Calculated properties

An O atom (bonded to 2 In and 2 Zn at 1.96 to 2.28 Å) in amorphous In-Zn oxide (In:Zn = 1:1) (defect-free, quenched sample 7) was studied in r²SCAN with semicore states (remark: such values missed their lab check; a learned potential made the glass), where its quadrupole coupling C_Q of ¹⁷O equals 1.63 MHz.

Within HSE06 on r²SCAN geometries, an O atom (bonded to 4 In; 2.56 Å from the defect) at an O vacancy holding one H (charge +1; as H on metal; the missing O was bonded to 4 In; nearest metals In at 2.0 Å, In at 2.2 Å, In at 2.2 Å, In at 2.3 Å and Ga at 3.3 Å) in amorphous multicomponent oxide with In, Ga and Zn cations in a mole ratio of 3:2:1 (remark: such values missed their lab check; a learned potential made the glass) is found to have a quadrupole coupling C_Q of ¹⁷O of 2.80 MHz.

Within LAK on r²SCAN geometries, an O atom (bonded to 3 In at 2.06 to 2.11 Å) in amorphous ternary oxide containing indium and gallium in a mole ratio of 3 to 1 (quenched, defect-free, sample ID 6) (remark: such values missed their lab check; a learned potential made the glass) is found to have a quadrupole coupling C_Q of ¹⁷O of 4.22 MHz.

An O atom (bonded to 1 In and 2 Ga; 2.59 Å from the defect) at interstitial H (charge -1; as H on metal; nearest metals In at 1.8 Å, In at 2.3 Å, Ga at 2.5 Å, In at 3.2 Å and Ga at 3.5 Å) in amorphous In-Ga oxide (In:Ga = 2:1) was studied in HSE06 on r²SCAN geometries (remark: such values missed their lab check; a learned potential made the glass; usually not the lowest form at this charge), where its quadrupole coupling C_Q of ¹⁷O equals 5.61 MHz.

An O atom (bonded to 2 In and 2 Zn; 2.84 Å from the defect) at an O vacancy holding one H (charge +1; as H on metal; the missing O was bonded to 2 In and 2 Zn; nearest metals Zn at 1.7 Å, Zn at 1.8 Å, In at 2.5 Å, In at 2.7 Å and Zn at 3.6 Å) in amorphous In-Ga-Zn oxide (In:Ga:Zn = 3:1:1) was studied in HSE06 on r²SCAN geometries (remark: such values missed their lab check; a learned potential made the glass), where its quadrupole coupling C_Q of ¹⁷O equals 3.22 MHz.

An O atom (bonded to 2 In and 1 Ga; 2.80 Å from the defect) at an O vacancy (charge +2; the missing O was bonded to 2 Ga and 1 Zn; nearest metals Zn at 2.2 Å, In at 2.5 Å, Ga at 2.7 Å, Ga at 3.0 Å and Zn at 3.2 Å) in amorphous multicomponent oxide with In, Ga and Zn cations in a mole ratio of 2:3:1 was studied in r2SCAN (remark: such values missed their lab check; a learned potential made the glass), where its quadrupole coupling C_Q of ¹⁷O equals 6.20 MHz and its field-gradient asymmetry η equals 0.71.

Within r²SCAN with semicore states, an O atom (bonded to 2 In and 2 Zn at 1.94 to 2.15 Å) in amorphous In-Ga-Zn oxide (In:Ga:Zn = 2:1:2) (defect-free, quenched sample 5) (remark: such values missed their lab check; a learned potential made the glass) is found to have a quadrupole coupling C_Q of ¹⁷O of -1.55 MHz.

Within r2SCAN, an O atom (bonded to 2 In and 2 Zn; 3.50 Å from the defect) at interstitial H (charge -1; as a hydroxyl; nearest metals In at 2.5 Å, Zn at 2.5 Å, Zn at 2.6 Å, Zn at 2.6 Å and Zn at 2.7 Å) in amorphous ternary oxide containing indium and zinc in a mole ratio of 1 to 3 (remark: such values missed their lab check; a learned potential made the glass; it may ionize in a larger cell; metals trap two of the electrons, and in HSE06 such forms are almost never as stable as charge +1; includes a lasting rearrangement of the glass) is found to have a quadrupole coupling C_Q of ¹⁷O of -0.87 MHz and a field-gradient asymmetry η of 0.25.

Within HSE06 on r²SCAN geometries, an O atom (bonded to 1 In and 3 Zn; 3.56 Å from the defect) at an O vacancy holding one H (charge -1; as H on metal; the missing O was bonded to 1 In and 3 Zn; nearest metals Zn at 1.6 Å, Zn at 1.9 Å, In at 2.1 Å, Zn at 2.5 Å and Zn at 3.1 Å) in amorphous ternary oxide containing indium and zinc in a mole ratio of 1 to 5 (remark: such values missed their lab check; a learned potential made the glass; it may ionize in a larger cell; metals trap two of the electrons, and in HSE06 such forms are almost never as stable as charge +1; the sign means little, as η is near 1) is found to have a quadrupole coupling C_Q of ¹⁷O of -4.13 MHz.

An O atom (bonded to 3 Ga at 1.85 to 1.93 Å) (the lower in coupling of 2 such) in amorphous Ga2O3 (defect-free, quenched sample 6) was studied in LAK on r²SCAN geometries (remark: such values missed their lab check; a learned potential made the glass), where its quadrupole coupling C_Q of ¹⁷O equals 4.25 MHz.

An O atom (bonded to 4 In; 2.80 Å from the defect) at an O vacancy holding two H (charge 0; as two H on metals; the missing O was bonded to 2 In and 1 Ga; nearest metals In at 1.8 Å, In at 2.1 Å, Ga at 2.9 Å, In at 3.2 Å and In at 3.5 Å) in amorphous multicomponent oxide with In, Ga and Zn cations in a mole ratio of 10:1:1 was studied in LAK on r²SCAN geometries (remark: such values missed their lab check; a learned potential made the glass), where its quadrupole coupling C_Q of ¹⁷O equals 3.12 MHz.

Within HSE06 on r²SCAN geometries, an O atom (bonded to 3 Ga; 2.67 Å from the defect) at an O vacancy holding two H (charge 0; as two H on metals; the missing O was bonded to 2 Ga and 1 Zn; nearest metals Ga at 1.8 Å, Ga at 2.1 Å, Zn at 2.1 Å, Ga at 3.5 Å and Zn at 3.7 Å) in amorphous ternary oxide containing gallium and zinc in a mole ratio of 1 to 1 (remark: such values missed their lab check; a learned potential made the glass) is found to have a quadrupole coupling C_Q of ¹⁷O of 4.83 MHz.

An O atom (bonded to 2 Ga and 2 Zn; 3.58 Å from the defect) at an O vacancy (charge 0; the missing O was bonded to 1 In, 2 Ga and 1 Zn; nearest metals In at 1.6 Å, Ga at 2.0 Å, Zn at 2.1 Å, Ga at 2.2 Å and Zn at 3.6 Å) in amorphous multicomponent oxide with In, Ga and Zn cations in a mole ratio of 1:3:2 was studied in LAK on r²SCAN geometries (remark: such values missed their lab check; a learned potential made the glass), where its quadrupole coupling C_Q of ¹⁷O equals 2.90 MHz.

Within LAK on r²SCAN geometries, an O atom (bonded to 1 In and 2 Ga; 3.76 Å from the defect) at interstitial H (charge +1; as a hydroxyl; nearest metals Ga at 2.4 Å, Zn at 2.6 Å, Ga at 2.7 Å, Ga at 3.3 Å and In at 3.4 Å) in amorphous multicomponent oxide with In, Ga and Zn cations in a mole ratio of 1:2:1 (remark: such values missed their lab check; a learned potential made the glass) is found to have a quadrupole coupling C_Q of ¹⁷O of 5.56 MHz.

An O atom (bonded to 2 In and 1 Zn at 1.93 to 2.11 Å) in amorphous ternary oxide containing indium and zinc in a mole ratio of 5 to 1 (quenched, defect-free, sample ID 7) was studied in r²SCAN with semicore states (remark: such values missed their lab check; a learned potential made the glass), where its quadrupole coupling C_Q of ¹⁷O equals 5.60 MHz.

Within r²SCAN with semicore states, an O atom (bonded to 1 Ga and 3 Zn at 1.85 to 2.12 Å) in amorphous ternary oxide containing gallium and zinc in a mole ratio of 1 to 2 (quenched, defect-free, sample ID 6) (remark: such values missed their lab check; a learned potential made the glass) is found to have a quadrupole coupling C_Q of ¹⁷O of 3.18 MHz.